Q: What does r²SCAN give for Ti2NbIn intermetallic in No. 123?
A: The states at Fermi level is 1.014 per eV per atom.